DFT results

Formula  System  Method  Remark  Base-10 logarithm of the rate constant (s⁻¹) at 300 °C, with the adsorbed state as the initial state  Base-10 logarithm of the rate constant (s⁻¹) at 400 °C, with the adsorbed state as the initial state
Si(100)-(2×1), with one H on each dimer atom  reaction Si-H* + ZrCl4 → Si-ZrCl3* + HCl (ligand exchange on a hydrogen-ended surface), 1.18 nm² cell  transition-state theory on r²SCAN+rVV10  not checked against measurements; the products lie above the transition state  -0.9  1.3